Calculated properties

crystal  system  functional  remark  result
atomic I adsorbed on Si-terminated CoSi2(111) precovered with 2.7 Me-amd per nm²  1.49 nm² cell, Me-amd: N,N'-dimethylacetamidinate  r2SCAN+rVV10//rev-vdW-DF2  the same calculation in rev-vdW-DF2 missed its lab check on clean surfaces; the layer rearranges into a lower form than its reference; the layer has a lower arrangement that the search missed; the clean surface's cell may differ in width  E_ads − E_ads(clean surface), positive if weaker -0.21 eV
the reaction Mo((CH3)3CN)2(N(CH3)2)2* → Mo((CH3)3CN)2(N(CH3)2)* + N(CH3)2* on Si-terminated tetragonal MoSi2(112) precovered with 3.6 I per nm²  1.65 nm² cell  r2SCAN+rVV10//rev-vdW-DF2  the same calculation in rev-vdW-DF2 missed its lab check on clean surfaces' barriers; any barrier to entering the layer is left out; no saddle was found on the path  maximum energy along the proposed reaction path, relative to the gas-phase reactant -2.11 eV